We ran HSE12 on orthorhombic Al$_3$PtRhRu (Amm2) ((001) biaxial strain, ε = +3%) and found that its D(E) averaged from about 0.2 eV below to about 0.2 eV above E$_F$ is 0.153 states/eV per atom, its strain energy E$_s$ is 28.42 meV/atom and its average in-plane stress (σ$_{xx}$ + σ$_{yy}$)/2 (tensile > 0) is 10.67 GPa.